La2Rh3Sn (R-3m)
functional: r²SCAN
N(EF) including spin-orbit coupling: 0.50 per eV per atom